| Compound | Case | Theory | Remark | 1/κ_defective − 1/κ_pristine at 300 K [m K/kW] |
|---|---|---|---|---|
| β-Si₃N₄ | substitutional potassium on the silicon site (KSi), charge -3, K relaxed off the site, like an interstitial beside a vacancy, no free-carrier scattering, 1e20 defects/cm³, averaged over directions | r²SCAN + T-matrix and Boltzmann transport | this method missed its lab check on dopants that give free carriers; the defect's scattering is probably a little low; this method makes the pure crystal's conductivity far too high; rough, as a distortion around the defect is nearly unstable | 8.0 |